First-principles data

compound	system	theory	remark	emission bandwidth at 0 K for electron capture by a center of charge +1 [eV]
4H-SiC	phosphorus–scandium defect pair (P_C–Sc_Si), on the quasi-cubic site of C and the quasi-cubic site of Si, net spin 1 μB at charge +1 and 0 μB at charge 0	r²SCAN	such values missed their lab check	0.36